Calculated properties

GGA-PBEsol gives V5Ni (space group #10) (remark: doubtful: it relaxed to a cell whose proportions differ from the given one's by over 8%) a bulk modulus of 207 GPa.

rigid-ion Morse (force field) predicts that Ba2GeO4 (space group Fddd) has a bulk modulus of 53 GPa.

HSE06 hybrid DFT gives HfGa2Al (space group #139) a bulk modulus of 109 GPa.

GGA-PBEsol gives Ag3In2GaO6 (space group #12) a bulk modulus of 133 GPa.

HSE06+D3(BJ) predicts that W3MoS4O4 (space group #6) has a bulk modulus of 99 GPa.

SevenNet-l3i5 (machine-learned potential) gives Ca2Mg3Au (space group R-3m) a bulk modulus of 37 GPa.

GGA-PBEsol gives LaY3Se4 (space group #221) a bulk modulus of 84 GPa.

SevenNet-l3i5 (machine-learned potential) predicts that LaRu2Si2N (space group #139) has a bulk modulus of 158 GPa.

MACE-MPA-0 (machine-learned potential) predicts that YPd6Al (space group P4/mmm) has a bulk modulus of 137 GPa.

MACE-MPA-0 (machine-learned potential) predicts that YScGe2O7 (space group #5) has a bulk modulus of 128 GPa.

GGA-PBEsol predicts that Y3RuNi2 (space group #123) has a bulk modulus of 102 GPa.

GGA-PBEsol predicts that TaTiGe (space group P-62m) has a bulk modulus of 182 GPa.

MACE-MPA-0 (machine-learned potential) predicts that Hg4ZnSTe4 (space group #8) has a bulk modulus of 36 GPa.

GGA-PBEsol predicts that PdRh2 (space group #71) has a bulk modulus of 263 GPa.

optPBE-vdW predicts that SrCa2TeO6 (space group #148) has a bulk modulus of 99 GPa.

DFT-LDA gives K2CaZrS4 (space group #10) a bulk modulus of 51 GPa.

HSE06 hybrid DFT predicts that Mg2RuGa3 (space group R-3m) has a bulk modulus of 103 GPa.

GGA-PBEsol gives Sc3Tl2InTe6 (space group #12) a bulk modulus of 38 GPa.

GGA-PBEsol predicts that CdHg3Zn2S6 (space group #156) has a bulk modulus of 64 GPa.

GGA-PBEsol predicts that Tl2ThSnS4 (space group #10) has a bulk modulus of 45 GPa.

GGA-PBEsol gives NbCu (space group P4/mmm) a bulk modulus of 182 GPa.

GGA-PBEsol predicts that RbLaPbF6 (space group #143) has a bulk modulus of 56 GPa.

GGA-PBEsol predicts that Rb2HgTe (space group #225) has a bulk modulus of 15 GPa.

PET-MAD-S 1.6 (machine-learned potential) gives GaInF4 (space group #15) a bulk modulus of 43 GPa.